Computed values

According to r2SCAN with the gap of HSE06, with independent particles, MgZnAl2Sb2Te2 (space group P21, no. 4) has a n_max at 633 nm of 3.14.
According to r2SCAN with the gap of HSE06, with independent particles, silver niobium oxide (space group Pbcm, no. 57) has a n_max at 633 nm of 2.49.